e + CF3CH2CHF2 → F + CHF2CH2CF2+ + 2e (dissociative ionization, gas phase), parent molecule: 1,1,1,3,3-pentafluoropropane by PBE0-D3(BJ)//ωB97X-D3(BJ) → thermochemical threshold at 0 K 13.23 eV